{"formula": "Ni(111) with an adatom", "case": "added Ni atom (originally bonded to 3 Ni) carrying 2 HCOO, 1.30 nm² supercell", "xc": "r2SCAN+rVV10", "remark": "a state may be metastable", "Bader charge of the Ni atom [e]": 0.62, "total Bader charge of the ligands [e]": -1.35, "outward displacement of the Ni atom [Å]": 0.01, "length of the Ni atom's shortest bond to the surface [Å]": 2.27, "number of the Ni atom's remaining bonds to the surface": 3}